Computed values

When an O atom (neighbours Ga at 1.89 Å (which has 4 O), Zn at 1.96 Å (3 O), Zn at 1.99 Å (4 O), Zn at 2.31 Å (4 O); 3.2 Å from the defect) at an O vacancy (charge +1; the missing O was bonded to 2 Ga and 1 Zn; nearest metals Zn at 1.9 Å, Ga at 2.1 Å, Ga at 2.3 Å, Ga at 3.2 Å and Zn at 3.2 Å) in amorphous gallium zinc oxide with an atomic Ga:Zn ratio of 1:1 is calculated with r2SCAN (remark: a learned potential made the glass; it may ionize in a larger cell; this form is never the stable one in HSE06), the spin-up minus spin-down s-electron count in the atomic PAW sphere is 0.007 electrons and the p component of the local spin magnetization in the PAW sphere is 0.027 electrons.
When silicon-site platinum in hexagonal Ti₅Si₃ (P6₃/mcm) is calculated with RPBE on r²SCAN geometries (remark: not checked against measurements; a lower electronic state may exist), the dissolution energy of Pt with elemental bulk Pt and Si as reference states is 0.44 eV.